In the lab, AlO(OH) (Pnma) shows a density of 3.38 g/cm³ (diaspore, X-ray density). When diaspore (AlO(OH)) [Pnma] is calculated with r2SCAN+D4, the mass per unit volume is 3.42 g/cc.
We ran r2SCAN meta-GGA on Na3AuGa4Si8O24 [P2] and found that its mass per unit volume is 4.51 g/cc, its signed distance to the hull of all other phases (positive above) is 54 meV atom⁻¹ and its cohesive energy of the solid is 5.64 eV per atom.
Experimentally, Ta2C (hexagonal) has a density of 14.9 g/cm³ (theoretical density) and a cohesive energy of 8.58 eV per atom (atomization energy from thermochemical data at 298 K). When Ta2C [R-3m] is calculated with r2SCAN meta-GGA, the mass per unit volume is 14.90 g/cc, the signed distance to the hull of all other phases (positive above) is 119 meV atom⁻¹, the cohesive energy of the solid is 8.42 eV per atom and the density of states at the Fermi level is 0.46 per eV per atom.
When LiLu2CuSe4 [Pmc21] is calculated with r2SCAN meta-GGA, the mass per unit volume is 6.67 g/cc and the cohesive energy of the solid is 4.63 eV per atom.
We ran r2SCAN+rVV10 on AgCd4Al(BF4)4F10 [P-1] and found that its mass per unit volume is 4.17 g/cc, its signed distance to the hull of all other phases (positive above) is 42 meV atom⁻¹ and its cohesive energy of the solid is 4.41 eV per atom.
We ran r2SCAN+rVV10 on the mercury beryllium telluride HgBe4Te5 [I-4m2] and found that its mass per unit volume is 5.87 g/cc, its signed distance to the hull of all other phases (positive above) is 33 meV atom⁻¹ and its cohesive energy of the solid is 3.23 eV per atom.
When NaVB2O6 [Cmc21] is calculated with r2SCAN meta-GGA, the mass per unit volume is 2.11 g/cc, the signed distance to the hull of all other phases (positive above) is 54 meV atom⁻¹ and the cohesive energy of the solid is 6.00 eV per atom.
We ran r2SCAN meta-GGA on Co4Pt20SiP3 [P4/mmm] and found that its mass per unit volume is 16.93 g/cc, its signed distance to the hull of all other phases (positive above) is 6 meV atom⁻¹, its cohesive energy of the solid is 5.59 eV per atom and its density of states at the Fermi level is 0.49 per eV per atom.
When ErB3C3 [P-62m] is calculated with r2SCANh, the mass per unit volume is 5.03 g/cc and the signed distance to the hull of all other phases (positive above) is 55 meV atom⁻¹.
When Mg2V5B12 [R-3m] is calculated with DFT (PBEsol), the mass per unit volume is 4.40 g/cc, the signed distance to the hull of all other phases (positive above) is 22 meV atom⁻¹ and the density of states at the Fermi level is 0.37 per eV per atom.
We ran r2SCAN meta-GGA on the barium scandium aluminum nitride BaSc12Al6N9 [P-31m] and found that its mass per unit volume is 3.46 g/cc, its signed distance to the hull of all other phases (positive above) is 134 meV atom⁻¹, its cohesive energy of the solid is 5.55 eV per atom and its density of states at the Fermi level is 0.32 per eV per atom.
We ran r2SCAN meta-GGA on the Hf-W-Al compound HfW8Al [C2/m] and found that its mass per unit volume is 17.18 g/cc, its signed distance to the hull of all other phases (positive above) is 123 meV atom⁻¹, its cohesive energy of the solid is 7.35 eV per atom and its density of states at the Fermi level is 0.51 per eV per atom.
We ran r2SCAN meta-GGA on the holmium copper zinc oxide HoCuZn2O4 [P-3m1] and found that its mass per unit volume is 6.62 g/cc and its signed distance to the hull of all other phases (positive above) is 38 meV atom⁻¹.
When Ni5Ga4As2 [Immm] is calculated with r2SCAN meta-GGA, the mass per unit volume is 7.27 g/cc, the signed distance to the hull of all other phases (positive above) is 184 meV atom⁻¹, the cohesive energy of the solid is 3.87 eV per atom and the density of states at the Fermi level is 0.56 per eV per atom.
When the Fe-Co-Ni-Ga compound FeCoNiGa [F-43m] is calculated with r2SCAN meta-GGA, the mass per unit volume is 8.60 g/cc, the cohesive energy of the solid is 4.48 eV per atom and the density of states at the Fermi level is 0.451 per eV per atom.
We ran r2SCAN+rVV10 on the tin telluride Sn9Te8 [P4/m] and found that its mass per unit volume is 6.12 g/cc, its signed distance to the hull of all other phases (positive above) is 126 meV atom⁻¹, its cohesive energy of the solid is 3.15 eV per atom and its density of states at the Fermi level is 0.15 per eV per atom.
When GdCu8Cd3InGe3Te4Se12 [Pm] is calculated with r2SCAN+rVV10, the mass per unit volume is 5.97 g/cc, the signed distance to the hull of all other phases (positive above) is 58 meV atom⁻¹ and the cohesive energy of the solid is 3.52 eV per atom.
When Cu21W11Se4S40 [C2] is calculated with r2SCAN meta-GGA, the mass per unit volume is 4.77 g/cc, the cohesive energy of the solid is 4.44 eV per atom and the density of states at the Fermi level is 0.174 per eV per atom.
We ran r2SCAN meta-GGA on ordered In0.75Ga0.25N [I-42m] and found that its mass per unit volume is 6.76 g/cc, its signed distance to the hull of all other phases (positive above) is 33 meV atom⁻¹ and its cohesive energy of the solid is 3.85 eV per atom.
We ran r2SCAN meta-GGA on Ca2Eu(BO3)2 [C2/c] and found that its mass per unit volume is 4.33 g/cc, its signed distance to the hull of all other phases (positive above) is 8 meV atom⁻¹ and its cohesive energy of the solid is 6.36 eV per atom.
When ordered Cd0.2Zn0.8Te0.8S0.2 [Imm2] is calculated with r2SCAN+rVV10, the mass per unit volume is 5.56 g/cc, the signed distance to the hull of all other phases (positive above) is 28 meV atom⁻¹ and the cohesive energy of the solid is 2.71 eV per atom.
We ran r2SCAN meta-GGA on HeLa8N8 [F-43m] and found that its mass per unit volume is 6.70 g/cc and its cohesive energy of the solid is 5.46 eV per atom.
When the Pd-Pt-Au compound PdPt4Au [C2/m] is calculated with DFT (PBEsol), the mass per unit volume is 19.66 g/cc and the density of states at the Fermi level is 1.60 per eV per atom.
We ran r2SCAN+rVV10 on the cesium copper sulfide CsCu3S2 [P-3m1] and found that its mass per unit volume is 4.09 g/cc, its signed distance to the hull of all other phases (positive above) is 15 meV atom⁻¹ and its cohesive energy of the solid is 3.81 eV per atom.